DFT results

With PBEsol+D3, we obtain for Mg3CuO4 (Pm-3m) an electronic DOS in a window of about ±0.4 eV centered on the Fermi energy of 0.167 states/eV per atom.
With PBEsol+D3(BJ), we obtain for chlorine substituting for silicon in cubic Mg2Si (1 in every 16 substituted) (remark: doubtful: it includes the strain energy of another functional's geometry) an energy of substitution of -0.19 eV.
Calculations on Zr substituting for Ti in Ti3NbN4 (Pm-3m) (1 in 12) with MACE-MPA-0 (machine-learned potential) yield an energy of substitution of 0.35 eV.
With r²SCAN, we obtain for the (0 1 0) surface plane of SrNiF4 (Cmc21, orthorhombic) (14.3 Å thick film) (remark: not the ground state) a max. atomic spin moment ms of 1.755 μ_B.
With PET-OMat-S+D3(BJ) (machine-learned potential), we obtain for potassium substituting for sodium (4-fold site) in Na10SrSn12 (I-43m, cubic) (1 in every 20 substituted) an energy of substitution of -0.06 eV.
With HISS, we obtain for the (0 0 1) surface plane of Ta3Al2C (P4132, cubic) (3.5 Å thick film) an E_vac − EF of 4.10 eV.
Calculations on MgLa4Ru (F-43m, cubic) with GGA-PBEsol yield a formation enthalpy of -0.19 eV/atom.
Calculations on a neutral nickel antisite on the copper site (next to 6 Cu and 6 Ni) in Ni2Cu7 (P-31m, trigonal) (supercell of 27 atoms, under nickel-rich conditions) with SevenNet-l3i5 (machine-learned potential) yield a defect formation enthalpy ΔHf of 0.00 eV.
With HSEsol, we obtain for arsenic substituting for tellurium (site 1 of 3) in WMoSTe3 (Cm, monoclinic) (1 in every 12 substituted) a calculated widest band gap in the vicinity of the Fermi level of 0.281 eV and a calculated HOMO-LUMO energy gap ΔEHL of 0.000 eV.
With MACE-MPA-0 (machine-learned potential), we obtain for a neutral Hf vacancy (4-fold site) in Hf3ZrMn2 (P4/mmm) (24-atom cell, from the pure elements) a defect formation enthalpy ΔHf of 3.02 eV.
Calculations on α-NiMoO4 (C2/m) with PBEsol+DMFT yield a largest local d moment surviving at long times in the paramagnet of 1.833 μ_B and a largest instantaneous d-shell magnetic moment of 1.887 μ_B.
With AM05, we obtain for a neutral gallium monovacancy in InGaAl3P5 (P1, triclinic) (40-atom simulation cell) a calculated widest band gap in the vicinity of the Fermi level of 1.183 eV.
With HSE, we obtain for nitrogen substituting for sulfur (2-fold site) in InAlS2 (C2/m, monoclinic) (1 in every 16 substituted) an electronic DOS in a window of about ±0.4 eV centered on the Fermi energy of 0.077 states/eV per atom.
Calculations on beryllium substituting for tellurium in beta-TeO3 (1 in every 8 substituted) with r²SCAN yield a cell length a of 4.881 Å, a c lattice constant of 13.23 Å, an average distance from the impurity site to the 6 nearest atoms of 1.821 Å and a per-atom volume change ΔV/V0 of -1.416 %.
Calculations on In substituting for V in Rb2VCl5Br (I4mm) (1 in 4) with HSE yield an electronic DOS in a window of about ±0.4 eV centered on the Fermi energy of 0.024 states/eV per atom, a spin polarization ratio near the Fermi energy of 2.81 %, a net spin magnetic moment per cell of 2 μ_B and a max. atomic spin moment ms of 0.988 μ_B.
Calculations on selenium substituting for oxygen (next to 1 Nb and 2 Sc) in wolframite-type ScNbO4 (P2/c, monoclinic) (1 in every 16 substituted) with GGA-PBEsol yield a cell length a of 4.976 Å, a lattice parameter b of 5.845 Å, a c lattice constant of 5.135 Å, an average distance from the impurity site to the 3 nearest atoms of 2.544 Å and a per-atom volume change ΔV/V0 of 7.506 %.
Calculations on a neutral zinc antisite on the aluminum site in Zn2InAl3O8 (R-3m, rhombohedral) (28-atom simulation cell) with MS-B86bl yield a net spin magnetic moment per cell of 0.999 μ_B and a max. atomic spin moment ms of 0.137 μ_B.
With r²SCAN, we obtain for the (0001) surface plane of RhCu3Ga3 (P63/m, hexagonal) (4.1 Å thick film) an electronic DOS in a window of about ±0.2 eV centered on the Fermi energy of 0.709 states/eV per atom.
Calculations on the (0001) surface plane of Co2Sn3 (P63/mmc, hexagonal) (18.9 Å thick film) with r2SCAN+rVV10 yield a surface energy of 1.02 J m-2.
With PBEsol+DMFT, we obtain for the (0 0 1) surface plane of CrGe2 (Pnma, orthorhombic) (4.1 Å thick film) a largest local d moment surviving at long times in the paramagnet of 3.595 μ_B and a largest instantaneous d-shell magnetic moment of 3.809 μ_B.
With GGA-PBEsol, we obtain for InAl2C (C2/m, monoclinic) a cell length a of 5.463 Å, a lattice parameter b of 3.154 Å, a c lattice constant of 7.571 Å, a density ρ of 4.742 g/cm^3, a mean NN distance of 2.229 Å and a mean bond length at the C site for 6-fold coordination of 2.088 Å.
With HSEsol, we obtain for vanadium substituting for tantalum in ZrTiTa2Si8 (C2, monoclinic) (1 in every 6 substituted) an electronic DOS in a window of about ±0.4 eV centered on the Fermi energy of 0.332 states/eV per atom.
Calculations on Ni4AgAuSn8 (C2/m, monoclinic) with MACE-MPA-0 (machine-learned potential) yield a S-wave velocity of the polycrystalline material of 1.978 km/s and an elastic-constant Debye temperature TD of 240.6 K.
With optB88-vdW, we obtain for Hf substituting for Y in Mg4LaY (F-43m) (1 in 8) (remark: doubtful: it includes the strain energy of another functional's geometry) an energy of substitution of 1.43 eV.
With HSE, we obtain for VMoMnFeAl (R3m, rhombohedral) a calculated band gap of 0.00 eV.
With GGA-PBEsol, we obtain for CsTl4I5 (Immm, orthorhombic) an elastic-constant Debye temperature TD of 93.85 K.
Calculations on the (0 1 0) surface plane of NbCrTe5 (P21/m, monoclinic) (9.6 Å thick film) with GGA-PBEsol yield an E_vac − EF of 4.87 eV.
With r²SCAN, we obtain for a neutral palladium antisite on the iron site (next to 8 Co and 4 Fe) in Fe3Co7Pd2 (Pmmm, orthorhombic) (36-atom simulation cell) a mean outward relaxation of the nearest neighbours around the defect of 0.016 Å and a maximum host-atom displacement Δr_max of 0.068 Å.
Calculations on a (100)-oriented slab of YCu2Si2 (about 8 Å thick, with silver in place of the outermost copper) with HSE yield an electronic DOS in a window of about ±0.2 eV centered on the Fermi energy of 0.311 states/eV per atom.
With GGA-PBEsol, we obtain for LiZrRhSn (F-43m, cubic) an elastic stiffness c44 of 95.06 GPa, an isotropic Poisson ratio (VRH) of 0.275, a polycrystalline longitudinal elastic wave velocity vl of 5.371 km/s, a S-wave velocity of the polycrystalline material of 2.991 km/s and an elastic-constant Debye temperature TD of 390.6 K.
With HSEsol, we obtain for the (1 0 0) surface plane of Cs2MoOF5 (I4mm, tetragonal) (9.7 Å thick film) an electron affinity χ of 2.83 eV.
With PET-OMAD-S (machine-learned potential), we obtain for gold substituting for zinc in Ca3Mg7Zn2 (R-3m, rhombohedral) (1 in every 8 substituted) an energy of substitution of -1.11 eV.